Calculated properties

1. InNTi$_3$ (space group Pm-3m): GGA-PBEsol energy of formation -1.00 eV/atom
2. H$_2$InS$_2$Tl (space group P-1): SOGGA mean electron mass 0.27 m_e